DFT (PBE) gives Te_Cd⁰ in ordered Cd₀.₅Hg₀.₅Te in R3m, no. 160 (28-atom cell) (remark: doubtful) a total magnetic moment per cell of 0.248 μ_B and a maximum local spin moment of 0.062 μ_B.